Formula; Symmetry; Theory; Computed E_gap [eV]
Fe31Cu; Fm-3m; r²SCAN; 0.00
NaGe₂N₃; Cmc2₁, #36; HSE; 4.02